DFT results

With r²SCAN+rVV10, we obtain for the band of the antisymmetric Si-O stretch of O bonded to two Si (the higher in wavenumber of 2 such; one mode per cell) at the reacting site after the step O-H* + O-Si(nPr)Cl2* → (O)2Si(nPr)Cl* + HCl (earlier: Si(nPr)Cl3 binds at O-H and loses Cl as HCl) on amorphous SiO2 surface model (OH coverage = 4.1 nm⁻²) (1.5 nm² supercell) (remark: such values missed their lab check in r2SCAN+rVV10; one small patch, and a learned potential made the glass; the product may have lower forms) a harmonic wavenumber of 1053 cm⁻¹ and a harmonic band position after H → D exchange of 1060 cm⁻¹.
With rev-vdW-DF2, we obtain for the band of the free N-H stretch of hydrogen-bonded NH2 bonded to Hf and Si (the higher in wavenumber of 2 such; one mode per cell) at the reacting site before the step N-H* + N-Hf(NH2)3* → (N)2Hf(NH2)2* + NH3 (earlier: HfCl4 binds at N-H and loses Cl as HCl, then NH3 replaces the grafted group's Cl with NH2, releasing HCl (three times)) on β-Si3N4(0001) with NH2 and NH coverages of 6.0 and 6.0 nm⁻² (1.5 nm² supercell) (remark: such values missed their lab check in r2SCAN+rVV10) a harmonic wavenumber of 3442 cm⁻¹.